{"formula": "MgHg2Se3", "sg": "Imm2, orthorhombic", "case": "Li-on-Mg substitution (LiMg), at the defect's most favorable μ limit", "xc": "r2SCAN+rVV10 with HSE06 band edges", "energy of defect formation with the Fermi level at the gap centre [eV]": 0.38}